DFT results

Si7C (space group Cm, No. 8), neutral vacant Si site (VSi) (site 3 of 7), C-rich case, periodic cell with 32 atoms by PET-OMat-S (machine-learned potential) → E_f 2.7 eV
Hf3Zr2N5 (space group C2/m, No. 12), neutral Hf-on-Zr antisite (HfZr), vs. pure elements, 30 atoms/cell by PET-OMAD-S (machine-learned potential) → E_f 0.1 eV
NiSnO2Cl2 (space group Pmm2, No. 25), neutral vacant Cl site (VCl) (next to 2 Ni), vs. pure elements, 24 atoms/cell by vdW-DF-cx → E_f 2.8 eV
HfTiO4 (space group P-421m), neutral Hf-on-Ti antisite, 24-atom cell, from the pure elements by PET-MAD-S 1.6 (machine-learned potential) → E_f -1.2 eV
Mg4AlSb (space group R-3m, No. 166), neutral native Mg interstitial (Mg_i), vs. pure elements, 24 atoms/cell by DFT-PBEsol → E_f 0.4 eV
Sn2S3Se (space group P3m1, No. 156), neutral S-on-Sn antisite (SSn) (site 2 of 4), vs. pure elements, 36 atoms/cell by PBE+D3(BJ) → E_f 2.2 eV
Na7Al3O8 (space group P-1, No. 2), neutral vacant Na site (VNa) (site 7 of 7), vs. pure elements, 36 atoms/cell by SevenNet-l3i5 (machine-learned potential) → E_f 2.6 eV
ScInN2 (space group R-3m, No. 166), neutral vacant N site (VN) (next to 6 Sc), vs. pure elements, 32 atoms/cell by DFT-PBE → E_f 3.9 eV
La2MnSb4 (space group P-4m2), neutral La interstitial, 28-atom cell, from the pure elements by DFT-PBEsol → E_f 0.8 eV
HfVN2 (space group P3m1, No. 156), neutral native N interstitial (N_i), +2.4% biaxial (0001) strain, 36-atom supercell, elemental reference states by DFT-PBEsol → E_f 2.4 eV
InGa3Te2Se2 (space group P3m1, No. 156), neutral Ga-on-Te antisite (GaTe) (site 1 of 2), vs. pure elements, 32 atoms/cell by PBE+D3(BJ) → E_f 2.0 eV
Y3Pd4 (space group R-3, No. 148), neutral vacant Pd site (VPd) (site 1 of 3), Pd-rich case, periodic cell with 28 atoms by SevenNet-l3i5 (machine-learned potential) → E_f 1.4 eV
Li6ZnCl8 (space group Fm-3m), neutral Cl vacancy (6-fold site), 30-atom cell, from the pure elements by DFT-PBE → E_f 4.6 eV
Sn4S4SeTe3 (space group Cm, No. 8), neutral Se-on-Sn antisite (SeSn) (next to 4 S, 1 Se and 1 Te), vs. pure elements, 24 atoms/cell by MACE-MPA-0 (machine-learned potential) → E_f 1.9 eV
In3GaN4 (space group P3m1, No. 156), neutral native Ga interstitial (Ga_i), vs. pure elements, 32 atoms/cell by DFT-PBEsol (remark: doubtful: it includes the strain energy of another functional's geometry) → E_f 4.0 eV
9R lithium (space group R-3m, No. 166), neutral monovacancy (VLi) (site 2 of 2), vs. pure elements, 48 atoms/cell by rSCAN (remark: doubtful: it includes the strain energy of another functional's geometry) → E_f 0.6 eV
Sc2InGaO6 (space group P-3m1, No. 164), neutral native Ga interstitial (Ga_i), vs. pure elements, 30 atoms/cell by MACE-MPA-0 (machine-learned potential) → E_f 0.8 eV
Rb2Zr3OF12 (space group R-3m, No. 166), neutral native Rb interstitial (Rb_i), vs. pure elements, 36 atoms/cell by PET-OMat-S (machine-learned potential) → E_f -0.4 eV
SrBiS2F, neutral vacant F site (VF) in a sheet, vs. pure elements, 20 atoms/cell by PET-MAD-S 1.6+D3(BJ) (machine-learned potential) → E_f 5.4 eV
Pb2SSe (space group R-3m, No. 166), neutral vacant Pb site (VPb), vs. pure elements, 28 atoms/cell by revPBE (remark: doubtful: it includes the strain energy of another functional's geometry) → E_f 1.3 eV
Ta6CN2 (space group P-31m, No. 162), neutral vacant N site (VN), vs. pure elements, 27 atoms/cell by DFT-PBE → E_f 3.3 eV
MoVS3Te (space group P3m1, No. 156), neutral S-on-Mo antisite (S_Mo), vs. pure elements, 24 atoms/cell by DFT (LDA) (remark: doubtful: it includes the strain energy of another functional's geometry) → E_f 3.7 eV
InGa5As6 (space group P31m, No. 157), neutral vacant Ga site (VGa) (site 2 of 2), vs. pure elements, 36 atoms/cell by PET-MAD-S 1.6 (machine-learned potential) → E_f 3.5 eV
stishovite (SiO2) (space group P42/mnm), neutral Si vacancy, 24-atom cell, Si-rich by DFT-r2SCAN → E_f 15.0 eV